First-principles data

monoclinic Pt2Mg3 intermetallic in #12 by PET-OMat-S (machine-learned potential) -> volume 18.8 Å³ per atom
monoclinic AlNbO4 in C2/m, Zr substituting for Al, 1 in 6 by r²SCAN -> substitution energy 0.43 eV
triclinic Cd3Zn5S5Se3 in #1 by HSE06 -> lattice constant a 27.27 Å, lattice constant b 3.998 Å, lattice constant c 7.004 Å
cubic Zn2TiO4 (zinc titanium oxide) in #227, neutral Ti antisite on the Zn site, 28-atom cell by r²SCAN+rVV10 -> net spin moment of the cell 2 μB, largest spin moment on one atom 0.997 μB
monoclinic Sc8FeCu2 intermetallic in #12, (110) surface plane, 8.9 Å film by MACE-MPA-0 (machine-learned potential) -> surface energy 1.28 J/m²
monoclinic Sc3Pd2Ge4 (scandium palladium germanide) in #12 by LDA -> density of states within about 0.4 eV of the Fermi level 0.420 states/eV per atom
orthorhombic FrLi2As (francium lithium arsenide) in #59 by BLYP -> volume 30.2 Å³ per atom
tetragonal RuIrO4 (ruthenium iridium oxide) in #109, (100) surface plane, 9.5 Å film by HSE06 -> calculated band gap 0.00 eV
rhombohedral Ti2Pt3Zn2 intermetallic in #166 by LDA -> density of states within about 0.2 eV of the Fermi level 0.596 states/eV per atom
tetragonal AuAg5 intermetallic in #123, (101) surface plane, 11.2 Å film by r²SCAN -> mean distance to the nearest neighbour 2.837 Å, distance between the film's outermost nuclei 10.08 Å, shortest distance between two atoms 2.777 Å
Rh2Ni2AsP in P4mm by r²SCAN -> lattice constant a 3.536 Å, lattice constant c 5.986 Å
Sr2InGa3O8 in R-3m by HSE06 -> calculated band gap 3.57 eV
tetragonal Sc6RuCo intermetallic in #139, (100) surface plane, 4.4 Å film by PBEsol -> mean distance to the nearest neighbour 2.612 Å, distance between the film's outermost nuclei 2.225 Å, shortest distance between two atoms 2.468 Å
NiAs-type ScTe, In at the Sc position, 1 in 18 by r²SCAN -> density of states within about 0.4 eV of the Fermi level 0.722 states/eV per atom
orthorhombic La3Bi7 intermetallic in #65, (100) surface plane, 9.7 Å film by HSE06 -> work function 4.06 eV
orthorhombic SrS3 (strontium sulfide) in #41 by LAK -> calculated smallest direct gap 1.642 eV